PBE predicts that CrMnS4 in Cmmm (remark: not the ground state) has a cell length a of 7.731 Å, a b of 7.803 Å, a lattice parameter c of 3.470 Å, a density of 3.731 g cm⁻³ and a mean nearest-neighbour distance of 2.305 Å.